When an O atom (bonded to 2 In, 1 Ga and 1 Zn; 3.26 Å from the defect) at an O vacancy (charge 0; the missing O was bonded to 3 In and 1 Ga; nearest metals In at 1.9 Å, In at 2.0 Å, In at 2.5 Å, Ga at 2.5 Å and Ga at 2.9 Å) in InGaZnO4 in the amorphous phase is calculated with r2SCAN (remark: such values missed their lab check; a learned potential made the glass), the C_Q(¹⁷O) is -2.85 MHz and the η (EFG) is 0.70.